Calculated properties

Within r²SCAN+rVV10, a (0001) slab of N₄Si₂Ti (space group No. 164) is found to have a semilocal electron affinity of 5.33 eV and a semilocal ionisation energy of 6.22 eV. Within r2SCAN, a (010) slab of AlCoLaO₆Y (space group No. 7) (NM calculation) is found to have a surface energy of 1.6 J/m2. Within r2SCAN, H₈Si₁₂C₄O₂₃F₂ (space group No. 1) is found to have a formation energy of -2.3 eV/atom. Within r²SCAN+rVV10, Sc₂Zr₅S₁₃ (scandium zirconium sulfide) (space group No. 2) is found to have a formation energy of -1.9 eV/atom. MgSe (space group Pa-3) was studied in HSE06, where its calculated least direct gap equals 2.70 eV and its calculated band gap with spin-orbit coupling equals 2.58 eV. Measurements on MgSe (zinc blende, F-43m) find a band gap of 4.05 eV (300 K). Mg2Sc2Ti5O2N7 (space group I4/mmm) was studied in r²SCAN+rVV10, where its formation energy equals -2.3 eV/atom. Within HSE06, InGa3O6 (space group P-1) is found to have a calculated band gap of 3.8 eV. Experiment gives (In0.25Ga0.75)2O3 (alloy) a band gap of 4.55 eV (film). OsTeS (space group P213) was studied in r²SCAN+rVV10, where its volume equals 18 Å³/atom. Within r2SCAN, Al₂Fe₃O₁₂Si₃ (space group No. 230) is found to have a magnetic moment of 0.2 μB/atom. NaHf4Ta5C8Sb2 (space group R-3m) was studied in r2SCAN, where its shear modulus equals 94 GPa and its Young's modulus equals 239 GPa. Ba₃PtO (barium platinum oxide) (space group No. 221) was studied in r²SCAN+rVV10, where its magnetic moment equals 0.0 μB/atom. AuBGe₇Ni₁₆Pt₁₅Si₂₄ (space group No. 1) was studied in r2SCAN, where its volume equals 14 Å³/atom.